crystal & symmetry & case & functional & remark & result \\
\hline
Ga2O3 glass & - & reaction Ga-O + H2O → Ga-OH + H-O of one molecule with one Ga-O bond, attack on Ga bonded to 4 O, cleaving one 1.79 Å bond to O that bridges 2 Ga at 103°, site chosen for low product energy & r²SCAN+rVV10 & this method missed its lab check on reaction energies; a learned potential made the glass; other bonds change too; the search is unsure in glasses with a metal; the attacked bond doesn't fully break & reaction energy (from the free gas and the empty glass, negative if favourable) -1.34 eV \\
amorphous TiO2 surface with an OH density of 4.1 nm⁻² & - & reaction O-H* + Hf(MeCp)2Me(OMe) → O-Hf(MeCp)2(OMe)* + CH4 (Hf(MeCp)2Me(OMe) = methoxo(methyl)bis(methylcyclopentadienyl)hafnium), supercell area 1.46 nm², p_gas = 10 Pa & transition-state theory on ωB97M-V//r²SCAN+rVV10 & r2SCAN+rVV10 missed its lab check on sticking probabilities; one patch of a glass that a learned potential made & log10 of the rate constant of the reaction from the adsorbed state in s⁻¹ (250 °C) 8.3 \\
ZnInGaO4 & R3m & Ti on Ga's site & DFT-HSE06 & a further charge may be stable; this method missed its lab check & highest stable charge 1 e; lowest stable charge 0.00 e \\
Mo(110), with half a layer of O in threefold hollows (2×1) & - & F atom (in F5W; bonded to W; one of 3 alike) of the adsorbed product of the step WF6 → WF5* + F*, coverage 0.89 per nm² & r²SCAN ΔSCF on r²SCAN+rVV10 geometries & not checked against measurements; the product may have lower forms & core-level F 1s binding-energy shift (relative to F bonded to W in gaseous WF6, after adding the adsorbate-free surface's work function) -4.23 eV; initial-state part of the F 1s shift (relative to F bonded to W in gaseous WF6, after adding the adsorbate-free surface's work function) -1.62 eV; final-state (screening) part of the F 1s shift (relative to F bonded to W in gaseous WF6, after adding the adsorbate-free surface's work function) -2.61 eV \\
reaction Ta(N(CH3)2)5* → Ta(CH3NCH2)(N(CH3)2)4* + H* on N-terminated ε-TaN(10-11) & - & - & harmonic transition-state theory on RPBE//rev-vdW-DF2 & the reactant is unbound in this method, so this means little & log10 of the forward rate constant in s⁻¹ (200 °C) 9.0; log10 of the forward rate constant in s⁻¹ (300 °C) 9.7; log10 of the forward rate constant in s⁻¹ (400 °C) 10.1 \\
lone zinc atom on a free-standing one-layer 1T-ZrS2 membrane with two S vacancies, one in each face and as near each other as possible & - & transition state for permeation through the layer & r²SCAN+rVV10 & - & distance from the sheet's mid-plane 0.23 Å; Bader charge of Zn -0.11 e; shortest Zn-Zr distance 2.62 Å; deformation energy of the sheet 0.34 eV \\
4H-SiC & - & substitutional Re on the Si site, site 2b, first coordination shell 4 × C, average site–C distance 1.89 Å & DFT-r2SCAN & - & Bader charge of the Re atom (defect charge +3) 1.66 e; Bader charge of the Re atom (defect charge +2) 1.55 e; Bader charge of the Re atom (defect charge +1) 1.42 e; Bader charge of the Re atom (defect charge 0) 1.22 e; Bader charge of the Re atom (defect charge -1) 1.03 e \\
reaction Ti(N(CH3)2)(NH2)(Cp)* → Ti(N(CH3)2)(Cp)* + NH2* on N/Ti-terminated TiN(100) & - & - & optB88-vdW//rev-vdW-DF2 & the same calculation in rev-vdW-DF2 missed its lab check & activation barrier from the adsorbed reactant 1.36 eV \\
the product complex of the gas-phase ligand exchange Ga(CH3)3 + AlH(CH3)2 → GaH(CH3)2 + Al(CH3)3 & - & singlet & ωB97X-D3(BJ) & - & Al-C distance (bond that the reaction forms) 1.95 Å; Al-C Mayer bond order (bond that the reaction forms) 1.11 \\
surface reaction CH3CH_ads → CH3_ads + CH_ads on Mo5Si3(110), Si termination & - & - & harmonic transition-state theory on RPBE//rev-vdW-DF2 & - & log10 of the forward rate constant in s⁻¹ (200 °C) -6.5; log10 of the forward rate constant in s⁻¹ (300 °C) -3.1; log10 of the forward rate constant in s⁻¹ (400 °C) -0.6; log10 of the backward rate constant in s⁻¹ (300 °C, per site at unit coverages) -2.4 \\
an extra Ga atom in organosilicate glass (SiCOH) with one methyl group to three Si & - & charge +1, mean over cells' lowest sites & DFT-r2SCAN & the glass is a bond-switching model & Bader charge of Ga 0.85 e; net spin moment 0 μB \\
hexagonal La2O3 & - & substitutional Sn on the La site, lowest-energy structure taken separately for each charge & DFT-HSE06 & not checked against measurements & relaxation volume (charge +1, Fermi level at the valence band top) -1.1 Å³; relaxation volume (charge +1, Fermi level at the conduction band bottom) -0.2 Å³; slope of the formation energy with tensile biaxial strain in the (001) plane (charge +1, Fermi level at the valence band top) 138 meV/%; slope of the formation energy with tensile strain under uniaxial stress along [100] (charge +1, Fermi level at the valence band top, minimum over orientations) 19 meV/%; slope of the formation energy with tensile strain under uniaxial stress along [100] (charge +1, Fermi level at the valence band top, maximum over orientations) 26 meV/% \\